We ran r²SCAN on Ti4N (Pm-3m) and found that its Poisson's ratio (Hill average) is 0.274, its longitudinal speed of sound in a polycrystal is 7.756 km/s, its transverse speed of sound in a polycrystal is 4.330 km/s and its elastic Debye temperature is 590.2 K.
When YAu5 (F-43m) is calculated with GGA-PBEsol, the Poisson's ratio (Hill average) is 0.382.
When ZrMnCu4 (F-43m) is calculated with GGA-PBEsol, the Poisson's ratio (Hill average) is 0.311, the longitudinal speed of sound in a polycrystal is 5.270 km/s, the transverse speed of sound in a polycrystal is 2.758 km/s and the elastic Debye temperature is 387.0 K.
When Hf2Ru6C (Fm-3m) is calculated with GGA-PBEsol, the Poisson's ratio (Hill average) is 0.297, the longitudinal speed of sound in a polycrystal is 5.871 km/s, the transverse speed of sound in a polycrystal is 3.157 km/s and the elastic Debye temperature is 437.4 K.
We ran GGA-PBEsol on Zr2ScIr6Co3 (C2/m) and found that its Poisson's ratio (Hill average) is 0.286, its longitudinal speed of sound in a polycrystal is 5.286 km/s, its transverse speed of sound in a polycrystal is 2.894 km/s and its elastic Debye temperature is 396.5 K.
We ran EAM (force field) on Mo3Cu (Pm-3n) and found that its Poisson's ratio (Hill average) is 0.292, its longitudinal speed of sound in a polycrystal is 5.881 km/s, its transverse speed of sound in a polycrystal is 3.190 km/s and its elastic Debye temperature is 425.1 K.
When LaCmCl6 (P-6) is calculated with r²SCAN, the Poisson's ratio (Hill average) is 0.282, the longitudinal speed of sound in a polycrystal is 3.673 km/s, the transverse speed of sound in a polycrystal is 2.025 km/s and the elastic Debye temperature is 227.1 K.
When RuPdGaAl (F-43m) is calculated with HSE, the Poisson's ratio (Hill average) is 0.318.
When LaCoRhPt3 (Imma) is calculated with r²SCAN (remark: not the ground state), the Poisson's ratio (Hill average) is 0.365, the longitudinal speed of sound in a polycrystal is 4.124 km/s, the transverse speed of sound in a polycrystal is 1.902 km/s and the elastic Debye temperature is 243.9 K.
We ran r²SCAN on Hf6In2N (Fm-3m) and found that its Poisson's ratio (Hill average) is 0.352, its longitudinal speed of sound in a polycrystal is 3.970 km/s, its transverse speed of sound in a polycrystal is 1.898 km/s and its elastic Debye temperature is 236.6 K.
When YRhCd4 (F-43m) is calculated with GGA-PBEsol, the Poisson's ratio (Hill average) is 0.291, the longitudinal speed of sound in a polycrystal is 4.231 km/s, the transverse speed of sound in a polycrystal is 2.297 km/s and the elastic Debye temperature is 282.2 K.
We ran GGA-PBEsol on Cs2AgRhF6 (Fm-3m) and found that its Poisson's ratio (Hill average) is 0.358, its longitudinal speed of sound in a polycrystal is 3.570 km/s, its transverse speed of sound in a polycrystal is 1.680 km/s and its elastic Debye temperature is 219.2 K.